Simulation summary

crystal & space group & method & ΔH$_{f}$ [eV per atom] \\
\hline
SrCdSb$_{2}$O$_{7}$ & Imma, orthorhombic & HSE06 & -1.78 \\
Fe$_{2}$PtH & I4mm, tetragonal & r²SCAN & -0.09 \\
ZnCO$_{3}$·5H$_{2}$O & P-1, triclinic & r2SCAN+rVV10 & -1.18 \\
Cr$_{6}$Ga$_{2}$GeCN$_{2}$ & R-3m, rhombohedral & r²SCAN & -0.26 \\